Task: estimate the LDA result for monoclinic MgZnCdSe3 (P21) (remark: doubtful: it includes the strain energy of another functional's geometry).
Answer: enthalpy of mixing ΔH_mix from the Cmc21 end members MgZn2Se3 and MgCd2Se3 0.459 meV atom⁻¹